## C<sub>5</sub>Li (Cmmm)
r2SCAN meta-GGA results
K<sub>0</sub>: 151 GPa